Mo(110) (clean surface), ordered monolayer of the carboxylic acid C13H23F3O2 (R-COOH → RCOO* + ½ H2, R = 12,12,12-trifluorododecyl), molecular coverage 3.58 nm⁻², 1 per periodic cell by r2SCAN+rVV10 on rev-vdW-DF2 geometries (remark: not checked against measurements) → work function Φ of the uncoated substrate 4.76 eV
Cu(111) (clean surface), ordered monolayer of the thiol C12H10S (R-SH → RS* + ½ H2, R = biphenyl-4-yl), molecular coverage 5.21 nm⁻², 2 per periodic cell by BEEF-vdW on rev-vdW-DF2 geometries (remark: not checked against measurements) → work function Φ of the uncoated substrate 4.99 eV
W(110) (clean surface), ordered monolayer of the carboxylic acid C7H6O2 (R-COOH → RCOO* + ½ H2, R = phenyl), molecular coverage 4.04 nm⁻², 2 per periodic cell by optB88-vdW on rev-vdW-DF2 geometries (remark: not checked against measurements; noisy by about 0.05 eV) → work function Φ of the uncoated substrate 5.07 eV
Ag(111) (clean surface), ordered monolayer of the thiol C10H5F17S (R-SH → RS* + ½ H2, R = 1H,1H,2H,2H-perfluorodecyl), molecular coverage 3.47 nm⁻², 1 per periodic cell by rev-vdW-DF2 (remark: not checked against measurements) → work function Φ of the uncoated substrate 4.76 eV